Be7C2N2 (space group Fd-3m); r²SCAN with the gap of HSE06, with independent particles; highest principal refractive index n_max (λ → ∞) 2.31; single-oscillator energy E0 9.4 eV
gamma-bismuth triborate; r²SCAN with the gap of HSE06, with independent particles; highest principal refractive index n_max (λ → ∞) 2.00; single-oscillator energy E0 9.7 eV
LaBiMgSiO6 (space group P21); r²SCAN with the gap of HSE06, with independent particles; highest principal refractive index n_max (λ → ∞) 2.16; single-oscillator energy E0 8.8 eV
Be2Ga4Sn2SiO14 (space group P1); r²SCAN with the gap of HSE06, with independent particles; highest principal refractive index n_max (λ → ∞) 1.87; single-oscillator energy E0 11.5 eV
SrCdSeS (space group R3m); r²SCAN with the gap of HSE06, with independent particles; highest principal refractive index n_max (λ → ∞) 2.45; single-oscillator energy E0 6.1 eV
Li2Mg2S3 (space group R-3m); r²SCAN with the gap of HSE06, with independent particles; highest principal refractive index n_max (λ → ∞) 2.16; single-oscillator energy E0 7.9 eV
Zn2BeSi3N6 (space group Pna21); r²SCAN with the gap of HSE06, with independent particles; highest principal refractive index n_max (λ → ∞) 2.09; single-oscillator energy E0 10.5 eV
LiSr2Ac3Al2Ta2O15 (space group R-3c); r²SCAN with the gap of HSE06, with independent particles; highest principal refractive index n_max (λ → ∞) 2.02; single-oscillator energy E0 10.3 eV
InAl4As5 (space group P21); r²SCAN+rVV10 with the gap of HSE06, with independent particles; highest principal refractive index n_max (λ → ∞) 2.95; single-oscillator energy E0 4.8 eV
Be2Ga2SnO7 (space group Cmc21), gap: own; r²SCAN, with independent particles; highest principal refractive index n_max (λ → ∞) 1.82; single-oscillator energy E0 9.1 eV
CdZnS2 (space group R3m), gap: G0W0; r²SCAN with the gap of G0W0@r²SCAN, with independent particles; highest principal refractive index n_max (λ → ∞) 2.28; single-oscillator energy E0 6.8 eV
MgAl2Se4 (space group R-3m); r²SCAN with the gap of HSE06, with independent particles; highest principal refractive index n_max (λ → ∞) 2.43; single-oscillator energy E0 6.4 eV
Sn3Ge5Si2O20 (space group P2); r²SCAN with the gap of HSE06, with independent particles; highest principal refractive index n_max (λ → ∞) 1.93; single-oscillator energy E0 11.3 eV
CdBe2Te3 (space group Cc); r²SCAN+rVV10 with the gap of HSE06, with independent particles; highest principal refractive index n_max (λ → ∞) 2.67; single-oscillator energy E0 5.5 eV
Sr3Ca2YAlSn5O18 (space group P3); r²SCAN with the gap of HSE06, with independent particles; highest principal refractive index n_max (λ → ∞) 1.86; single-oscillator energy E0 10.3 eV
MgBe3SiN4 (space group P42/m); r²SCAN with the gap of HSE06, with independent particles; highest principal refractive index n_max (λ → ∞) 2.08; single-oscillator energy E0 10.3 eV
calcite-type aluminum orthoborate, gap: G0W0; r²SCAN with the gap of G0W0@r²SCAN, with independent particles; highest principal refractive index n_max (λ → ∞) 1.68; single-oscillator energy E0 16.7 eV
Hf4TiSn3O16 (space group P2); r²SCAN with the gap of HSE06, with independent particles; highest principal refractive index n_max (λ → ∞) 2.05; single-oscillator energy E0 9.8 eV
lithium thioindate (LiInS2) (space group R-3m); r²SCAN with the gap of HSE06, with independent particles; highest principal refractive index n_max (λ → ∞) 2.47; single-oscillator energy E0 6.4 eV
LiMg2Be8AlN8 (space group C2/m); r²SCAN with the gap of HSE06, with independent particles; highest principal refractive index n_max (λ → ∞) 2.10; single-oscillator energy E0 10.6 eV
2H-silicon carbide; r²SCAN+rVV10 with the gap of HSE06, with independent particles; highest principal refractive index n_max (λ → ∞) 2.53; single-oscillator energy E0 8.4 eV
ZnBeSi2N4 (space group Pc); r²SCAN with the gap of HSE06, with independent particles; highest principal refractive index n_max (λ → ∞) 2.08; single-oscillator energy E0 10.7 eV
BeSn(BO3)2 (space group R-3); r²SCAN with the gap of HSE06, with independent particles; highest principal refractive index n_max (λ → ∞) 1.84; single-oscillator energy E0 12.3 eV
AgAlP2S6 (space group P-31c); r²SCAN with the gap of HSE06, with independent particles; highest principal refractive index n_max (λ → ∞) 2.67; single-oscillator energy E0 6.0 eV